Simulation summary

r²SCAN gives SrAl5 [P6/mmm] an absorption cross section per unit volume of a small sphere in water from 400 to 700 nm of 9.3 μm²/μm³ and an absorption cross section per unit volume of a small sphere in water from 700 to 1350 nm of 3.4 μm²/μm³.
HSE gives cubic K₂CaVF₆ [Fm3̄m, No. 225] a theoretical electronic band gap of 3.04 eV.